NiTeBr in P-1 | rev-vdW-DF2 | volume 22.5 Å³/atom
CaMgAuAl in C2/m, (001) surface, 15.1 Å film | GGA-PBEsol | density of states within about 0.2 eV of the Fermi level 0.476 states/eV per atom